First-principles data

Niᵢ in trigonal tellurium was studied in r²SCAN+rVV10 (remark: a lower state may be missing), where its unpaired electron count at charge +1 equals 1, its unpaired electron count at charge 0 equals 0.0 and its local magnetic moment on the Ni atom in charge state +1, within its PAW sphere equals 0.46 Bohr magnetons.